DFT results

Calculations on YBaS2F (space group #123) with hybrid DFT (HSE06) yield a calculated band gap of 2.86 eV.

Calculations on the potassium manganese chromium sulfide K3MnCr2S6 (space group #12) with DFT (r2SCAN) yield an electron mass (at 17° from [10−1]) of 0.83 m_e, an electron mass (at 8° from [101]) of 2.5 m_e and an electron mass (along b) of 3.3 m_e.